First-principles data

rhombohedral Nb$_{2}$LiKO$_{6}$ (R3, #146) by SevenNet-0+D3(BJ) (machine-learned potential) → elastic stiffness c11 135.4 GPa, elastic stiffness c12 40.91 GPa, elastic stiffness c13 44.17 GPa, elastic stiffness c33 183.8 GPa, elastic stiffness c44 -0.31 GPa
Y4CdAs4S (R3m), -1% uniaxial strain along [0001] by GGA-PBE → a-axis length 4.537 Å, cell length c 54.73 Å, mass density 4.085 g/cm³, nearest-neighbor distance averaged over all atoms 2.715 Å, min. Cd–1NN distance 2.611 Å, largest Cd–ligand distance in the first coordination shell 2.754 Å
cubic CdAu$_{2}$Pr (Fm$\bar{3}$m, #225), +0.75% equibiaxial strain in (001) by MACE-MPA-0 (machine-learned potential) (remark: not the ground state) → volume 23.4 Å³ per atom
cinnabar (HgS) (P3221), -3% biaxial strain in the (0001) plane by revPBE+D3(BJ) → hole eff. mass (directional harmonic avg.) 0.698 m₀, strain-induced change in total energy 6.328 meV/atom, mean biaxial stress (tension positive) -1.567 GPa